At the GGA-PBE level, trilithium vanadate (Li$_3$VO$_4$) (Pmn2$_1$) (remark: doubtful) shows a hole effective mass m$_h$* harmonically averaged over directions of 2.896 m_e.